Simulation summary

Gd<sub>4</sub>C<sub>2</sub>Br<sub>3</sub> (#62) by DFT-r2SCAN => DOS at E<sub>F</sub> 0.19 per eV per atom
Y-Zr-Pd compound Y<sub>2</sub>ZrPd<sub>9</sub> (#123) by DFT-r2SCAN => ε″ (interband, 0.5 eV) 9.8, ε″ (interband, 0.75 eV) 3.1, ε″ (interband, 1 eV) 5.4, ε″ (interband, 1.25 eV) 5.6, ε″ (interband, 1.5 eV) 5.1, ε″ (interband, 2 eV) 29
yaroshevskite (V<sub>4</sub>Cu<sub>9</sub>O<sub>18</sub>Cl<sub>2</sub>) by DFT-r2SCAN => total magnetic moment per atom 0.1 μB per atom
Ca-La-Au compound Ca<sub>2</sub>LaAu (#63) by DFT-r2SCAN => local magnetic moment on La 0.07 Bohr magnetons
Sr-Mg-Sn compound Sr<sub>3</sub>Mg<sub>3</sub>Sn<sub>8</sub> (#71) by DFT-r2SCAN => unscreened intraband plasma energy 4.37 eV, minimum unscreened ħω_p over polarizations 3.53 eV, first (lowest) plasmon energy 12.30 eV, Q<sub>LSP</sub> (−ε′/ε″) at 633 nm 0.09, α<sub>s</sub> (opaque sample) 35 %, visible light transmission (VLT) through a 10 nm film 24 %
lanthanum yttrium sulfide La<sub>3</sub>YS<sub>4</sub> (#12) by DFT-r2SCAN => plasma energy 5.12 eV, rms band velocity at the Fermi level 6.59 ×10⁵ m/s, ρ<sub>0λ</sub> product 13.3 ×10⁻¹⁶ Ω m², lowest plasma frequency ω<sub>p</sub> 4.89 eV, max. plasma freq. 5.27 eV, resistivity × MFP along the best axis 12.6 ×10⁻¹⁶ Ω m²
C10H16CdN2O4S4 (P-1) by r2SCAN+rVV10 => modulus of rigidity (G) 6.3 GPa, elastic modulus (E) 16.7 GPa, ν 0.32, ρ 1.98 g/cc, inverse volume compressibility 14.1 GPa, universal anisotropy index (5G_V/G<sub>R</sub> + K<sub>V</sub>/K<sub>R</sub> − 6) 3.2
bismuth tantalum oxide Bi<sub>3</sub>TaO<sub>7</sub> (#20) by DFT-r2SCAN => electron effective mass m<sub>e</sub>* along the a direction 0.58 m_0, electron m* (∥ b) 0.67 m_0, m<sub>e</sub>* along c 1.0 m_0
Li3UTe4 (P2/c) by r2SCAN+rVV10 shifted to the HSE06 gap => long-wavelength refractive index 3.31, high-frequency relative permittivity 11.0, index of refraction at 589 nm 2.73, static electronic birefringence 0.267, refractive-index anisotropy at 589 nm 0.246, absorption threshold for vertical transitions at α = 1 μm⁻¹ 0.91 eV
Y-Zn-Al compound Y<sub>3</sub>ZnAl<sub>3</sub> (#12) by DFT-r2SCAN => 46 component of the elastic stiffness tensor in Voigt notation 0.8 GPa
Mg-Au-Sn compound MgAu<sub>2</sub>Sn (#6) by DFT-r2SCAN => hyperbolic spectral bandwidth Δ(ħω) 0.00 eV, mean imaginary part of the interband dielectric function from 800 to 2500 nm 56
scandium zirconium niobium oxide ScZr<sub>2</sub>NbO (#123) by DFT-r2SCAN => modulus of rigidity (G) 71.0 GPa, elastic modulus (E) 182 GPa, ν 0.28, ρ 6.31 g/cc, inverse volume compressibility 137 GPa, universal anisotropy index (5G_V/G<sub>R</sub> + K<sub>V</sub>/K<sub>R</sub> − 6) 0.41